DFT results

Calculations on Lu2AuZn (Pm) with GGA-PBEsol (remark: without LO-TO splitting) yield a highest-frequency Γ mode without LO–TO splitting of 169 cm⁻¹.
With r²SCAN, we obtain for Sr2AuO2I (R-3m) a volume of 24.9 Å^3/atom.
With CHGNet 0.3.0 (machine-learned potential), we obtain for KSmSe2 (R-3m) (pressure: 1 GPa) a minimum optical phonon frequency ω_min at the Γ point (imaginary modes negative) of 77.84 cm⁻¹.
With r²SCAN, we obtain for Mg3Ir2RhGa3 (P-62m) a lattice parameter a of 7.253 angstrom, a lattice parameter c of 3.056 angstrom, a crystallographic density D_x of 9.177 g/cm^3 and a ⟨d_NN⟩ of 2.641 angstrom.
Calculations on PtZn2Al (Pmmn) with GGA-PBEsol yield a minimum optical phonon frequency ω_min at the Γ point (imaginary modes negative) of 69.94 cm⁻¹, a λ of 0.385 and an electronic mean free path at T = 300 K of 10.65 nm.
Calculations on Ga3Al2As4Sb (Cm) with r²SCAN yield a minimum optical phonon frequency ω_min at the Γ point (imaginary modes negative) of 62.27 cm⁻¹.
Calculations on Mn2GaB6 (R-3m) with r²SCAN yield a net spin moment of 0.79 μB/atom.
Calculations on ordered HgS0.5Te0.5 (I-42d) (lattice fixed to that of Cd2STe) with GGA-PBEsol yield a calculated VBM–CBM gap of 0.00 eV.
With r²SCAN, we obtain for Mg4ZnS2Se3 (Imm2) (biaxially strained by -0.75% in the (001) plane) a static dielectric constant κ of 7.0.
With GGA-PBEsol, we obtain for Cs2TiF4Cl2 (C2/m) (biaxially strained by +0.8% in the (001) plane) a lattice parameter a of 11.34 angstrom, a b of 6.907 angstrom, a lattice parameter c of 7.122 angstrom, a crystallographic density D_x of 3.195 g/cm^3, a ⟨d_NN⟩ of 2.248 angstrom and a shortest F–X distance (X in the first shell) of 1.854 angstrom.
Calculations on spinel Mg2GeO4 (+1.2% strain applied along the [001] axis) with DD-r²SCANH yield a calculated VBM–CBM gap of 6.77 eV. Experiment gives Mg2GeO4 (spinel, Fd-3m) an optical gap of 5.1 eV (film, spectroscopic ellipsometry).
With HSE, we obtain for Pd5In (P-6m2) a formation energy from the elements of -0.13 eV per atom.
Calculations on In2BP2Sb (P3m1) with r²SCAN yield a formation energy from the elements of 0.26 eV per atom.
Calculations on BaY2O4 (Fd-3m) (biaxially strained by +0.75% in the (110) plane) with HSE yield a calculated min. direct gap of 5.216 eV.
Calculations on AcLaTl2SeS3 (Pm) with GGA-PBEsol (remark: doubtful) yield an electron effective mass m* of 0.95 m0.
With r²SCAN, we obtain for W3Ir (Pm-3n) (lattice fixed to that of Cr3Ir) an electronic DOS in a window of about ±0.2 eV centered on the Fermi energy of 0.654 states/eV per atom.
Calculations on CsLiTeBr6 (P312) with r²SCAN yield an average electronic part of the relative permittivity of 3.306, a directionally averaged long-wavelength refractive index of 1.818 and a refractive index difference n_e − n_o of -0.183.
With SOGGA, we obtain for ZrRhPdAu (Pmmm) (+1.6% uniaxial strain along [010]) an electronic DOS in a window of about ±0.2 eV centered on the Fermi energy of 0.189 states/eV per atom, a Fermi velocity averaged over the Fermi surface of 3.724 10⁵ m/s, a strain energy per atom of 2.493 meV/atom and a σ_uniaxial (tensile > 0) of 3.230 GPa.
Calculations on Hf4CoAg (P4/mmm) with WC yield an electronic DOS in a window of about ±0.2 eV centered on the Fermi energy of 0.616 states/eV per atom, a spin polarization near the Fermi level of -3.38 % and a largest atomic spin magnetic moment of 0.697 Bohr magnetons.
With r²SCAN, we obtain for Ba2TiSnO6 (Fm-3m) (pressure: 3 GPa) a volume of 13.2 Å^3/atom.
Calculations on Pt5AuIn2 (I4/mmm) with GGA-PBEsol (remark: doubtful: the average over energy may be far from the value at the Fermi level itself, and can even change the other way) yield an electronic DOS in a window of about ±0.2 eV centered on the Fermi energy of 0.550 states/eV per atom.
Calculations on YVS4 (P-1) with PET-OMat-S+D3(BJ) (machine-learned potential) yield a G_VRH of 11.84 GPa, a polycrystalline Young's modulus (Hill) of 30.05 GPa and a ν_VRH of 0.269.
Calculations on Sr3AsIBr2 (P4/mmm) with HSE yield a formation energy from the elements of -1.94 eV per atom.
With r²SCAN50, we obtain for K2RhO2F (P-3m1) a calculated VBM–CBM gap of 7.09 eV.